DFT results

Crystal & Space group & System & Method & Remark & Result \\
\hline
Ta5V3 & P4/mmm & (001) biaxial strain, ε = +1% & DFT (r2SCAN) & doubtful & strain energy Es 2.778 meV atom⁻¹ \\
Ti3ZrBi2P2 & P-6m2 & P3m1 order with 23% unlike pairs & DFT-PBEsol & - & mean atomic volume 19.0 Å3/atom \\
CS2 & P42/mnm & pressure: 4.5 GPa & PET-MAD-S 1.6+D3(BJ) (machine-learned potential) & - & mean atomic volume 19.4 Å3/atom \\
C14H12CoN2O10 & P-1 & pressure: 4 GPa & mTASK & - & largest local magnetic moment (spin contribution) 2.783 Bohr magnetons \\
SnCuSb & F-43m & - & DFT (LDA) & - & enthalpy of formation 0.05 eV atom⁻¹ \\
Ca3Al3Ge2NbO14 & P321 & - & DD-RSH-CAM & - & theoretical electronic band gap 7.37 eV \\
NiW3Ti2 & C2 & - & MACE-MPA-0 (machine-learned potential) & doubtful; without LO-TO splitting & highest phonon wavenumber at q = 0 (without LO–TO splitting) 236 cm^-1 \\
In7GaP5Sb3 & R3m & +0.75% biaxial strain in the (0001) plane & DFT (r2SCAN) & - & mean atomic volume 28.7 Å3/atom \\
C10H6Tl2F4N4 & C2/m & at 4 GPa & DD-r²SCANH & - & theoretical electronic band gap 3.72 eV \\
HgCd2S2Te & Cm & - & PET-OMat-S (machine-learned potential) & - & enthalpy of formation -0.41 eV atom⁻¹ \\
Mn7Ir & Fm-3m & - & DFT (r2SCAN) & doubtful: the cell isn't fully relaxed & enthalpy of formation 0.35 eV atom⁻¹ \\
ScSmP2 & R-3m & - & MACE-MPA-0 (machine-learned potential) & - & mean atomic volume 21.5 Å3/atom \\